At the RPBE level, rhombohedral GeTe in R3m (polar rhombohedral structure, shear along [-12-10] on (10-11), other stresses fully relaxed) shows a true (Cauchy) shear stress when sheared by 1.4% of 0.44 GPa, a true (Cauchy) shear stress when sheared by 3.5% of 1.09 GPa, a true (Cauchy) shear stress when sheared by 5.2% of 1.57 GPa, a true (Cauchy) shear stress when sheared by 6.1% of 1.77 GPa, a true (Cauchy) shear stress when sheared by 7% of 1.90 GPa and a true (Cauchy) shear stress when sheared by 7.4% of 1.88 GPa.

According to r2SCAN, cubic Pt-Al compound PtAl2 in Fm-3m (fluorite-type, (001)[110] shear at a fixed equitriaxial tension of 2 GPa, other stresses relaxed, stresses and strains counted from the hydrostatic state) (remark: past the first instability in r2SCAN) has a true (Cauchy) shear stress when sheared by 35% of 13.5 GPa, a true (Cauchy) shear stress when sheared by 38.5% of 15.4 GPa, a true (Cauchy) shear stress when sheared by 42% of 16.8 GPa, a true (Cauchy) shear stress when sheared by 43.8% of 16.8 GPa and a true (Cauchy) shear stress when sheared by 45.5% of 16.0 GPa.

According to RPBE, hexagonal SiC in P63mc (polytype 6H, shear plane (0001), shear direction [2-1-10], other σ_ij = 0) has a true (Cauchy) shear stress when sheared by 1.4% of 2.21 GPa, a true (Cauchy) shear stress when sheared by 3.5% of 5.51 GPa, a true (Cauchy) shear stress when sheared by 7% of 10.8 GPa, a true (Cauchy) shear stress when sheared by 10.5% of 15.7 GPa, a true (Cauchy) shear stress when sheared by 14% of 20.1 GPa and a true (Cauchy) shear stress when sheared by 17.5% of 23.9 GPa.

According to RPBE, hexagonal Ge3N4 in P63/m (β-Si3N4 prototype, sheared along [0001] on (01-10), all other stresses zero) has a true (Cauchy) shear stress when sheared by 21% of 11.2 GPa, a true (Cauchy) shear stress when sheared by 21.4% of 11.1 GPa and a true (Cauchy) shear stress when sheared by 21.9% of 10.7 GPa.

At the PBEsol level, trigonal Ni-Al compound Ni2Al3 in P-3m1 (D5₁₃ structure, (0001)[-12-10] shear, all other stress components relaxed) (remark: the indices depend on the axes' setting, which may be turned 180° about c from the usual one) shows a true (Cauchy) shear stress when sheared by 1.4% of 1.35 GPa, a true (Cauchy) shear stress when sheared by 3.5% of 3.34 GPa, a true (Cauchy) shear stress when sheared by 7% of 6.52 GPa, a true (Cauchy) shear stress when sheared by 10.5% of 9.54 GPa, a true (Cauchy) shear stress when sheared by 14% of 12.2 GPa and a true (Cauchy) shear stress when sheared by 17.5% of 14.0 GPa.

At the PBEsol level, cubic gallium antimonide (GaSb) in F-43m (shear plane (111), shear direction [11-2], remaining stresses zero) shows a true (Cauchy) shear stress when sheared by 1.4% of 0.36 GPa, a true (Cauchy) shear stress when sheared by 3.5% of 0.85 GPa, a true (Cauchy) shear stress when sheared by 7% of 1.60 GPa, a true (Cauchy) shear stress when sheared by 10.5% of 2.21 GPa, a true (Cauchy) shear stress when sheared by 14% of 2.69 GPa and a true (Cauchy) shear stress when sheared by 17.5% of 3.01 GPa.

According to r2SCAN, an ordered alloy with Be substituting for 1 of 16 Ge atoms in Ge in Fd-3m (charge-neutral Ge15Be cell with F-43m symmetry, sheared on the (111) plane in the [11-2] direction, remaining stresses relaxed to zero) has a true (Cauchy) shear stress when sheared by 42% of 6.04 GPa.

At the rev-vdW-DF2 level, trigonal zirconium sulfide (ZrS2) in P-3m1 (1T, shear along [1-100] on (0001), with the other stress components fully relaxed) (remark: the indices depend on the axes' setting, which may be turned 180° about c from the usual one) shows a true (Cauchy) shear stress when sheared by 1.4% of 0.14 GPa, a true (Cauchy) shear stress when sheared by 3.5% of 0.30 GPa, a true (Cauchy) shear stress when sheared by 7% of 0.47 GPa, a true (Cauchy) shear stress when sheared by 8.8% of 0.50 GPa, a true (Cauchy) shear stress when sheared by 10.5% of 0.49 GPa and a true (Cauchy) shear stress when sheared by 14% of 0.41 GPa.